Calculated properties

| Formula | System | Theory | Remark | Atoms-in-molecules (AIM) charge on Ru in the ground state [e] | Bader charge on Ru in the core-hole state, including the charge of the hole [e] |
|---|---|---|---|---|---|
| bare Ru(0001) | surface Ru atom (bonded to 9 Ru, and to C and Ru of the adsorbate; 0.1 Å below the adsorbate-free surface's top heavy atom) beside reacted tricarbonyl(2,3-dimethylbutadiene)ruthenium (split into C8H10O2Ru (on Ru) and CO (on Ru)), coverage 0.99 per nm² | r2SCAN on r2SCAN+rVV10 geometries | other products may be lower | 0.01 | -0.30 |